Simulation summary

Crystal & Symmetry & Method & Shear modulus [GPa] & Elastic modulus (E) [GPa] \\
\hline
NSi$_{3}$V$_{5}$ & P6$_{3}$/mcm & r2SCAN & 140 & 346 \\
Ca$_{5}$Ni$_{2}$P & I4/mcm & r2SCAN & 22 & 56.3 \\